{"compound": "orthorhombic POCl3", "space_group": "Pmn21", "system": "under 4.5 GPa pressure", "method": "evGW@r2SCAN", "photon energy at which the absorption coefficient reaches 10 μm⁻¹ [eV]": 9.014, "reflectance R at λ = 589 nm [%]": 6.046, "n at 589 nm": 1.652, "k (589 nm)": 0.000, "n at 193 nm": 1.783, "k (193 nm)": 0.000}
{"compound": "Ag2AsOF5", "space_group": "Imm2", "system": "-2% biaxial strain in the (001) plane", "method": "r2SCAN", "photon energy at which the absorption coefficient reaches 10 μm⁻¹ [eV]": 5.766, "reflectance R at λ = 589 nm [%]": 5.626, "n at 589 nm": 1.621, "k (589 nm)": 0.028, "n at 193 nm": 1.761, "k (193 nm)": 0.241}
{"compound": "monoclinic Al2Ba4Ge2AsP", "space_group": "Pm", "method": "r2SCAN", "photon energy at which the absorption coefficient reaches 10 μm⁻¹ [eV]": 0.911, "k (193 nm)": 1.752}
{"compound": "trigonal PbSrK2Ge2O7", "space_group": "P3", "method": "PBEsol", "photon energy at which the absorption coefficient reaches 10 μm⁻¹ [eV]": 3.618, "reflectance R at λ = 589 nm [%]": 11.04, "n at 589 nm": 1.995, "k (589 nm)": 0.000, "n at 193 nm": 1.865, "k (193 nm)": 1.024}
{"compound": "trigonal Al2In4NAs5", "space_group": "P3m1", "method": "TASK", "remark": "doubtful: so small a gap may close between the k-points", "photon energy at which the absorption coefficient reaches 10 μm⁻¹ [eV]": 2.680, "reflectance R at λ = 589 nm [%]": 25.99, "n at 589 nm": 3.055, "k (589 nm)": 0.257, "n at 193 nm": 1.907, "k (193 nm)": 2.371}
{"compound": "monoclinic Ca2Si3O8", "space_group": "C2/m", "system": "-1% (001) biaxial strain", "method": "B3PW91", "photon energy at which the absorption coefficient reaches 10 μm⁻¹ [eV]": 8.191, "reflectance R at λ = 589 nm [%]": 6.712, "n at 589 nm": 1.699, "k (589 nm)": 0.000, "n at 193 nm": 1.852, "k (193 nm)": 0.000}
{"compound": "monoclinic VNbCaO6", "space_group": "Cm", "system": "sheared by +3% between the [010] and [100] axes", "method": "Hartree-Fock", "photon energy at which the absorption coefficient reaches 10 μm⁻¹ [eV]": 12.51, "reflectance R at λ = 589 nm [%]": 6.274, "n at 589 nm": 1.668, "k (589 nm)": 0.000, "n at 193 nm": 1.740, "k (193 nm)": 0.000}
{"compound": "beta-SnS", "system": "uniaxial [010] strain of +0.8%", "experiment": "unstrained SnS (orthorhombic): refractive index 3.6 (single crystal, infrared, extrapolated to zero wavelength, excluding lattice and free-carrier parts, infrared reflection)", "method": "r2SCAN+rVV10", "photon energy at which the absorption coefficient reaches 10 μm⁻¹ [eV]": 1.476, "reflectance R at λ = 589 nm [%]": 48.76, "n at 589 nm": 5.072, "k (589 nm)": 1.649, "n at 193 nm": 1.265, "k (193 nm)": 2.106}
{"compound": "monoclinic ZnNaI3", "space_group": "C2/m", "method": "evGW0@r2SCAN", "photon energy at which the absorption coefficient reaches 10 μm⁻¹ [eV]": 4.989, "reflectance R at λ = 589 nm [%]": 10.70, "n at 589 nm": 1.972, "k (589 nm)": 0.000, "n at 193 nm": 2.468, "k (193 nm)": 0.685}
{"compound": "monoclinic GaAgOS", "space_group": "P21/c", "method": "PBEsol", "photon energy at which the absorption coefficient reaches 10 μm⁻¹ [eV]": 2.781, "reflectance R at λ = 589 nm [%]": 21.22, "n at 589 nm": 2.687, "k (589 nm)": 0.222, "n at 193 nm": 1.707, "k (193 nm)": 1.552}
{"compound": "trigonal BiSF", "space_group": "P3m1", "method": "r2SCAN+D3(BJ)", "photon energy at which the absorption coefficient reaches 10 μm⁻¹ [eV]": 2.854, "reflectance R at λ = 589 nm [%]": 26.68, "n at 589 nm": 3.128, "n at 193 nm": 1.454, "k (193 nm)": 2.476}
{"compound": "monoclinic Al2InAs3", "space_group": "Cc", "method": "PBEsol", "photon energy at which the absorption coefficient reaches 10 μm⁻¹ [eV]": 2.214, "reflectance R at λ = 589 nm [%]": 37.99, "n at 589 nm": 4.188, "k (589 nm)": 0.316, "n at 193 nm": 1.033, "k (193 nm)": 2.510}